First-principles data

PBEsol ΔSCF on HSE06 geometries predicts that an N atom (bonded to 1 Si at 1.89 Å and 3 Ga at 1.97 to 1.98 Å; bonded to the added Si; 1.6 Å into the GaN from the interface at the Ga face (0001) of GaN) at a Ga dangling bond (backed by three N) with Si in place of the Ga (charge 0; 0.7 Å into the GaN from the interface at the Ga face (0001) of GaN) in a stack of Al2SiO5 on (0001)-oriented GaN (remark: atoms' shifts narrowly missed their lab check; one small model of the interface) has a ΔEB(N 1s) with respect to the mean EB inside the GaN without the defect of 0.12 eV, a N 1s initial-state shift with respect to the average binding energy in the interior of the GaN without the defect of 0.13 eV and a screening contribution to the N 1s core-level shift, referenced to the average inside the GaN without the defect of -0.01 eV.

r²SCAN predicts that an added fluorine atom in amorphous Ti47N33O20 (in one cell, at the most stable site, with nearby atoms Ti 1.95, Ti 2.02, O 2.51 Å away) (remark: a most stable site has a host atom moved to another place, and a lower one may have been missed; a learned potential made the glass) has a F vibrational frequency (frozen host, lowest of three modes) of 140 1/cm, a frequency of the second-lowest of the three fluorine vibrational modes with the host held fixed of 394 1/cm and a vibrational frequency ν_max of F (highest of 3 modes, fixed host) of 448 1/cm.

LAK on r2SCAN geometries gives a Ga atom (bonded to 5 O; to 4 O without the defect; 2.49 Å from the defect) at interstitial H (charge +1; as a hydroxyl; nearest metals Zn at 2.5 Å, Ga at 2.5 Å, Ga at 2.5 Å, Ga at 2.6 Å and Zn at 2.8 Å) in Ga-Zn-O in the amorphous phase (Ga:Zn at. ratio 1:1) (remark: such values missed their lab check; a learned potential made the glass; includes a lasting rearrangement of the glass) a ⁷¹Ga quadrupolar coupling constant C_Q of 24.1 MHz.

HSE gives a pair made of a missing O atom and Si-site Al in HfSiO4 in I41/amd, #141 (minimum-energy configuration at every charge state) (remark: the pair may not be bound; not checked against measurements) a (−1/0) thermodynamic transition level above the valence band edge of 4.16 eV, a ∂(ε(0/-1) − E_VBM)/∂P of -4 meV/GPa and a d[EC − ε(0/-1)]/dP of 29 meV/GPa.